Calculated properties

At the HSE level, monoclinic BaNiO4Y in No. 12 (remark: the magnetic order is undecided) shows a magnetization M of 0.0 μ_B/atom.
According to r2SCAN+rVV10, wurtzite-derived Mg2N3Sb has a volumetric mass density of 4.38 g cm⁻³, a ΔE vs. competing phases of 28 meV/atom and a cohesive energy per atom of 4.05 eV atom⁻¹.
According to r²SCAN, Sr4HfV3O12 in Im-3m has an enthalpy of formation of -3.2 eV atom⁻¹.
According to PBEsol+DMFT at 600 K, paramagnetic, rhombohedral MnO6SrZr2 in No. 146 (double counting: following, bands: pbesol, kelvin: 600) has a paramagnetic DFT+DMFT gap of 4.3 eV, a DMFT long-time local moment along one axis in the paramagnetic state, maximum over sites of 4.86 μ_B and a largest DMFT instantaneous on-site magnetic moment (z component) of 4.87 μ_B.
According to r²SCAN, monoclinic AsCo2Ga in No. 4 has a magnetization M of 0.0 μ_B/atom.
According to r²SCAN, GaAl2BN4 in P21 has a V/N of 10 A^3/atom.
At the r2SCAN+rVV10 level, orthorhombic F8SeTi in No. 19 shows a volumetric mass density of 3.31 g cm⁻³, a ΔE vs. competing phases of -6 meV/atom and a cohesive energy per atom of 4.22 eV atom⁻¹.
According to r²SCAN, monoclinic As2Ba2Ni in No. 12 has a V/N of 27 A^3/atom.